Simulation summary

C₈H₁₈Cl₂N₂O₂Zn (space group P1̄); r²SCAN+rVV10; electric field gradient Vzz at Zn: -2.64 ×10²¹ V/m²; EFG asymmetry parameter η at the Zn site: 0.12; Zn quadrupolar coupling magnitude: 7.78 MHz; highest Zn NQR frequency: 2.33 MHz
La₃Sc₄Ga₄ (space group Immm); r²SCAN; modulus of elasticity in shear: 27.9 GPa; E: 72.2 GPa; Poisson ratio (ν): 0.29; D_calc: 5.24 g/cc; bulk modulus: 57.0 GPa; universal anisotropy factor AU: 1.8
AgGa₆Al (space group P1̄); r²SCAN; ρ × λ (worst axis): 14.8 ×10⁻¹⁶ Ω m²
Y2Ag2Zn (space group P4/mbm); r²SCAN; nearest-neighbour Ag–Ag distance: 2.77 Å; distance between the nearest yttrium and silver atoms: 2.89 Å; distance between the nearest silver and zinc atoms: 2.99 Å